Computed values

## amorphous Al$_2$O$_3$ surface with F at an areal density of 7.2 atoms/nm², surface Al atom (bonded to F and 4 O, and to F of the adsorbate; 1.8 Å below the adsorbate-free surface's top heavy atom) beside intact adsorbed CHF3, adsorbate coverage of 0.90 per nm²
r2SCAN on r2SCAN+rVV10 geometries results
remark: one small patch, and a learned potential made the glass; the surface is metastable, as it has a lower form
Bader charge on Al in the ground state: 2.53 e
final-state Bader charge of Al, including the core-hole charge: 3.00 e

## wurtzite AlN (P63mc), C on N's site next to interstitial H, charge 0
r2SCAN results
average net Bader charge of 3 aluminum atoms at a distance of 1.9 Å from the defect centre: 2.38 e
Bader partial charge q on one aluminum atom lying 2.5 Å from the defect center: 2.39 e
average net Bader charge of 2 nitrogen atoms at a distance of 2.6 Å from the defect centre: -2.39 e
average net Bader charge of 2 nitrogen atoms at a distance of 2.8 Å from the defect centre: -2.40 e
average net Bader charge of 3 aluminum atoms at a distance of 3.1 Å from the defect centre: 2.40 e
Bader partial charge q on one nitrogen atom lying 3.2 Å from the defect center: -2.40 e